Calculated properties

The etch step (*Si)(*SiH)2SiH + H2O2(g) → (*SiH)2SiH(OH) + *Si(OH) (H2O2 breaking the Si-Si back bond) on slab of Si(110) whose top-layer atoms are each capped with one H (simulation cell of 1.25 nm²) was studied in r2SCAN+rVV10, where its new Si-O bond length in the product, shorter of two equals 1.66 Å and its length of the new Si-O bond in the product, longer of two equals 1.68 Å. Within r2SCAN+rVV10, the etch step (*N)2(*NH)Si(OCH3) + H2O(g) → (*N)2(*NH)Si(OH) + CH3OH(g) (H2O replacing OCH3) on β-Si3N4(0001) (NH2: 6.0 nm⁻², NH: 6.0 nm⁻²) (simulation cell of 1.50 nm²) is found to have a length of the newly formed Si–O bond in the product of 1.64 Å. The reaction O-SiMe2(NMe2)* + O3 → O-SiMe(NMe2)(OOOMe)* (oxidant's insertion; following O-H* + SiMe2(NMe2)2 → O-SiMe2(NMe2)* + HNMe2; the grafted Si is bonded to one O of the surface) on α-cristobalite SiO2(101) with 4.9 single silanols per nm² (1.63 nm² cell) was studied in r2SCAN+rVV10, where its Si-O bond length of the newly formed bond in the product equals 1.66 Å and its C-O bond length of the newly formed bond in the product equals 1.43 Å. The etch step (*GeH)(*Si)2Si(OH) + H2O(g) + H2O(g) → (*Si)2Si(OH)2 + *GeH2 + H2O(g) (H2O breaking the Si-Ge dimer bond, with a second H2O as the proton's relay) on Si0.5Ge0.5(100)-(2×1), with one H on each dimer atom (at the Si that starts bonded to O at 1.66, Si at 2.35, Si at 2.36 and Ge at 2.47 Å, whose 2.47 Å bond breaks, 1.22 nm² cell) was studied in r2SCAN+rVV10 (remark: one random arrangement of the alloy), where its length of the newly formed Si–O bond in the product equals 1.65 Å and its length of the newly formed Ge–H bond in the product equals 1.53 Å.